Simulation summary

r²SCAN run on a-InGaZnO4, In atom (bonded to 5 O; to 6 O without the defect; 2.72 Å from the defect) at interstitial H (charge +1; as a hydroxyl; nearest metals Ga at 2.4 Å, Zn at 2.5 Å, In at 2.7 Å, Ga at 2.8 Å and In at 3.1 Å) (remark: such values missed their lab check, which had only other elements; a learned potential made the glass; the sign means little, as η is near 1) finished: quadrupole coupling C_Q of ¹¹⁵In = -373 MHz, field-gradient asymmetry η = 0.95